First-principles data

| compound | symmetry | case | theory | remark | result |
|---|---|---|---|---|---|
| NbP | I4₁md | - | MACE-MPA-0 (machine-learned potential) | - | wavenumber of the lowest-lying optical phonon at the Brillouin zone centre (negative if imaginary) 138.7 1/cm |
| GeSi₃C₃Sn | P3m1 | uniaxial [11-20] strain of +0.8% | revTPSS | - | average DOS within approximately ±0.2 eV of the Fermi level 0.129 states/eV per atom |
| ordered Hf₀.₅Zr₀.₅O₂ | P-4m2 | biaxially strained by -2% in the (001) plane | HSE06@PBE | - | calculated band gap 6.33 eV |
| Ta2Al3 | P4/m | - | GGA-PBEsol | - | average DOS within approximately ±0.2 eV of the Fermi level 0.448 states/eV per atom; G_VRH 83.16 GPa; aggregate Young's modulus Y (VRH) 211.3 GPa; C11 260.0 GPa; C12 94.72 GPa; C13 117.7 GPa |
| LiInBr₄ | Cmmm | - | GW (G0W0@PBE) | - | calculated band gap 3.14 eV |
| ordered In₀.₆₂₅Ga₀.₃₇₅Te | P3m1 | - | MACE-MPA-0+D3(BJ) (machine-learned potential) | - | wavenumber of the lowest-lying optical phonon at the Brillouin zone centre (negative if imaginary) 11.54 1/cm |
| TaCrN₂ | P3m1 | - | LDA | - | average DOS within approximately ±0.2 eV of the Fermi level 0.549 states/eV per atom; average band velocity magnitude at EF 3.142 10⁵ m/s; degree of spin polarisation around EF -8.32 %; maximum local spin moment 1.167 μB |
| ScGa₂BN₄ | P3m1 | - | r²SCAN | - | E_form -0.74 eV atom⁻¹ |
| In2GaAlO6 | P-6m2 | - | MACE-MPA-0+D3(BJ) (machine-learned potential) | - | average volume per atom 11.4 A^3/atom |
| Fe₂CoPdNi₄ | Pmmm | - | PW91 | doubtful: it includes the strain energy of another functional's geometry | E_form -0.06 eV atom⁻¹ |
| Pb₂ZrSnO₆ | Pmm2 | - | GGA-PBEsol | - | electron band mass 0.34 m_e |
| YAlGa₄N₆ | Cm | - | SevenNet-l3i5 (machine-learned potential) | - | E_form -0.79 eV atom⁻¹ |
| YInAlN₃ | Imm2 | - | optB88-vdW | - | calculated smallest direct gap 1.353 eV |
| BaSrTi2O6 | Imm2 | - | GGA-PBEsol | doubtful | directional harmonic mean hole mass ⟨1/mh*⟩⁻¹ 1.284 m_e |
| SnMoSSe3 | P3m1 | - | rev-vdW-DF2 | doubtful: it includes the strain energy of another functional's geometry | E_form -0.28 eV atom⁻¹ |
| InGa₄AlP₆ | R3 | biaxially strained by +2% in the (0001) plane | r2SCAN+D3(BJ) | - | static dielectric constant ε0 11.4 |